Simulation summary

r²SCAN+rVV10 predicts that NaMgSb in F-43m, cubic has a ΔH_f of -0.57 eV per atom.
r2SCAN meta-GGA predicts that K2AgZnF6 in P4/mmm, tetragonal has a ΔH_f of -2.42 eV per atom.
r²SCAN+rVV10 predicts that Mg(ClO4)2·4H2O in C2/m, monoclinic has a ΔH_f of -0.85 eV per atom. In the lab, Mg(ClO4)2(H2O)4 (phase not stated) shows a formation enthalpy of -439.1 kcal/mol (298 K).
r2SCAN meta-GGA gives Ho2SeS2 in C2, monoclinic a ΔH_f of -2.31 eV per atom.
r²SCAN+rVV10 gives KCu4Sb2Se2 in P4/mmm a ΔH_f of -0.13 eV per atom.
r2SCAN meta-GGA predicts that defect chalcopyrite HgAl2Se4 has a ΔH_f of -0.83 eV per atom.
r2SCAN meta-GGA gives LiVN2 in R3m, rhombohedral a ΔH_f of -0.71 eV per atom.
r2SCAN meta-GGA gives MgSn in Fm-3m, cubic a ΔH_f of 0.14 eV per atom.
HSE06 hybrid DFT predicts that Li2SiO3 in Cc has a ΔH_f of -2.60 eV per atom. When Li2SiO3 (orthorhombic, Cmc21) is measured, the formation enthalpy is -1653 kJ/mol.
DFT (PBE) predicts that TlBiO2 in C2/c, monoclinic has a ΔH_f of -0.96 eV per atom.
r²SCAN+rVV10 gives Cs2AgAsBr6 in P4mm, tetragonal a ΔH_f of -1.15 eV per atom.
r2SCAN meta-GGA predicts that MnCuGa in P63/mmc has a ΔH_f of -0.19 eV per atom.
r²SCAN+rVV10 predicts that Li2SCl6 in P42/mnm, tetragonal has a ΔH_f of -1.03 eV per atom.
r²SCANh predicts that RbNaMoO4 in Cc, monoclinic has a ΔH_f of -2.19 eV per atom.
r2SCAN meta-GGA predicts that La2Mn2Co15 in R-3m has a ΔH_f of -0.02 eV per atom.
r2SCAN meta-GGA predicts that Mn2TlAsTe in P4/mmm, tetragonal has a ΔH_f of -0.42 eV per atom.